Formula; Space group; System; Theory; Remark; Result
CaAg2; Imma, orthorhombic; r2SCAN-optimized geometry with lattice parameters a < b < c; HSE06 + Boltzmann transport with a constant mean free path; not checked against measurements; "orbital magnetoresistance with the field perpendicular to the current (three-axis average, field × mean free path = 100 T nm) 2.6 %; orbital magnetoresistance with the field perpendicular to the current (three-axis average, field × mean free path = 1000 T nm) 50 %; relative resistivity change from orbital motion in a longitudinal magnetic field, averaged over three axes at Bℓ = 100 T nm 1.6 %; relative resistivity change from orbital motion in a longitudinal magnetic field, averaged over three axes at Bℓ = 1000 T nm 24 %"
reaction MoH2Cp2* + H* → MoH2(Cp)* + CpH* on Mo(110); -; -; harmonic transition-state theory on r²SCAN+rVV10//rev-vdW-DF2; "the same calculation in rev-vdW-DF2 missed its lab check on barriers; the saddle is only one stage's, and another may be higher; DFT didn't follow the whole path"; log₁₀(k_−1/s⁻¹), reverse step, per site with θ = 1 for each reacting adsorbate, T = 300 °C 0.9
NiSi; Pnma, orthorhombic; Si_Ni–Ni_i complex, energetically most favorable configuration among those sampled; r²SCAN + dilute-defect thermodynamics with r²SCAN vibrations; not checked against measurements; "log10 of the equilibrium defect concentration per lattice site at 400 °C in the stoichiometric crystal -18.5; log10 c_eq (per lattice site) at 400 °C, Ni-rich by 0.2 at.% -23.8; log10 c_eq (per lattice site) at 400 °C, Si-rich by 0.2 at.% -12.2"
fluorinated α-Al2O3(0001), with 15.3 F per nm²; -; reaction Al(Me2amd)2* + F* + H(Me2amd)(g) → Al(Me2amd)3* + HF(g) (Me2amd = N,N'-dimethylacetamidinate) at a top Al atom (originally bonded to 3 O and 3 F), 1.37 nm² cell; RPBE//r²SCAN+rVV10; "not checked against measurements; a state may be metastable"; ΔE_uptake of the ligand 1.74 eV
CH2OH/Rh(111) adsorption system; -; -; rev-vdW-DF2; this method missed its lab check; formation energy relative to CH4(g), H2O(g) and H2(g) 0.90 eV
H_O (one H on an O site) in amorphous In-Sn-Zn oxide with In:Sn:Zn = 3:1:2; -; E_F at the CBM, chemical potentials referenced to ½O2 and ½H2; HSE06 (relaxed in HSE06); "a learned potential made the glass; not checked against measurements"; root-mean-square deviation of the formation energy from its site average, charge +1 0.32 eV
the reaction HN(CH3)2* → CH3NHCH2* + H* on Si-terminated CoSi2(111); -; -; RPBE//rev-vdW-DF2; not checked against measurements; Δ_rE for separately adsorbed species 0.52 eV
bare W(110) slab; -; "S atom (in CH3O2S; bonded to 2 O and C, and to W of the surface) of reacted MeSO3H (split into CH3O2S (on W) and OH (on W)), adsorbed at a surface density of 0.88 × 10¹⁴ per cm²"; r²SCAN+rVV10; other products may be lower; "length of the S–O bond 1.54 Å; length of the S–C bond 1.78 Å; S–W(surf) bond length 2.40 Å; vertical offset Δz from the highest non-H atom of the pre-adsorption surface 2.1 Å"
aqueous-phase reaction between CH3C(O)OOH and GeH2(SiH3)2 forming CH3COOH and GeH(OH)(SiH3)2; -; 1 mol dm⁻³ in pure water, undissociated forms, no explicit solvent; ωB97M-V/SMD//B3LYP-D4; checked against only a few measurements; "Δ_rG(25 °C) -349.4 kJ mol⁻¹; reaction energy (electronic, no ZPE or thermal corrections) -357.4 kJ mol⁻¹"
the reaction Hacac* → acac* + H* on Al/Co-terminated CoAl(110); -; Hacac: acetylacetone (enol), acac: acetylacetonate; harmonic transition-state theory on RPBE//rev-vdW-DF2; -; "log₁₀(k_−1/s⁻¹), reverse step, per site with θ = 1 for each reacting adsorbate, T = 300 °C 2.2; log10 of the fraction of gas-phase collisions with the surface that lead to reaction at 300 °C -11.0"
bare Ru(0001); -; "reaction MoCl5 → MoCl4* + Cl* at a full inhibitor layer of pyridine (bound by pyridine → pyridine*; 2.5 per nm²), 1.57 nm² cell, gas at 10 Pa"; transition-state theory on optB88-vdW//r²SCAN+rVV10; "not checked against measurements; includes a rearrangement of the surface; the inhibitors move aside, over an unknown barrier; with estimated vibrations"; "lg(k_rev/s⁻¹), T = 400 °C 10.3; log10 γ (γ = reaction probability per collision) at 400 °C 0.0"
Si(110)/SiO2 interface; -; Si dangling bond (backed by three Si, a centre of the Pb family) near the interface, 0.9 Å into the Si from interface 1, total charge 0, reaction: Si• + NH3 → Si-NH2 + H; HISS; "one path at one site in one model; the released atom ends up bonded, not free; an end point may not be fully relaxed; more than one step, with one saddle converged; not checked against measurements"; TS energy referenced to the separated reactants, neutral dangling bond and gas-phase NH3 1.33 eV